Crystal, Symmetry, Functional, ρλ along the worst axis [×10⁻¹⁶ Ω m²]
PtPd2Ge, "Fmmm, No. 69", r2SCAN, 57.2
V5Re4, I4/mmm, r2SCAN, 10.4